Crystal & System & Theory & Remark & Result \\
\hline
the reaction HCHO* → CH2* + O* on Ru(0001) precovered with 9.8 CO per nm² & 1.02 nm² cell & harmonic transition-state theory on RPBE//rev-vdW-DF2 & any barrier to entering the layer is left out & log10(s$_{r}$) at 300 °C, with s$_{r}$ the reactive sticking coefficient without blocking by the layer -15.4 \\
(La_Hf, V_O) defect pair at the 180° domain wall parallel to (110) in the polar orthorhombic Pca2₁ phase of Hf$_{0.5}$Zr$_{0.5}$O$_{2}$ & tetragonal pattern flipped across the wall, polar layers lined up, alternating cation planes stacked along c, complex in the +1 charge state occupying (0, 0, 0) and (0.25, -0.25, -0.25) of the nonpolar parent structure, 3-coordinated oxygen site, one complex every 74 Å² of wall & r2SCAN+rVV10 & not checked against measurements; the defect changes its form as the wall passes; uncorrected for its images' field, which can attract the wall & absolute value of the defect energy difference between the two domains 0.279 eV \\